DFT results

| Crystal | System | Theory | Remark | Bader charge of C (ground state) [e] | Bader charge of C (with the core hole, counting its charge) [e] | Adsorbate's gain of Bader electrons with the core hole (which overstates the charge transfer) | Range of the initial-state C 1s shifts over the like atoms (highest less lowest) [eV] |
|---|---|---|---|---|---|---|---|
| a-SiO₂ (4.1 OH/nm²) | C atom (in C12H34N4Zr; bonded to 3 H and N; one of 4 alike) of reacted Zr(NEtMe)4 (turned into C12H34N4Zr (with H2 from the slab, on O)), surface coverage 0.69 nm⁻² | r²SCAN on r²SCAN+rVV10 geometries | one small patch, and a learned potential made the glass; the surface is metastable, as it has a lower form; other products may be lower | 0.33 | -0.81 | 0.08 | 0.39 |